DFT results

According to r2SCAN+rVV10, Sr(111) on MoB(112) (α-MoB structure) has a work of separation of 2.13 J/m², a work of adhesion (at most twice the metal's surface energy) of 0.86 J/m², a contact angle of 0 degrees and a spacing of 2.32 Å.

At the r2SCAN+rVV10 level, the rock salt-structured NaCl(001)/Sb(0001) interface (remark: this method failed a lab check: a work of adhesion's change between two substrates) shows a work of separation of 0.21 J/m², a work of adhesion (at most twice the metal's surface energy) of 0.21 J/m² and a contact angle of 107 degrees.

According to r2SCAN+rVV10, a BeS(110) (F4̄3m)/ZrO₂(110) (Fm3̄m) stack has a work of separation of 1.87 J/m², a shortest distance across of 1.59 Å and an interface dipole of 2.59 eV.

At the r2SCAN+rVV10 level, P63/mmc Re(10-10) on P-4m2 InGaP2(001) [zincblende (100)] (remark: this method failed a lab check: work of separation) shows a work of separation of 2.98 J/m².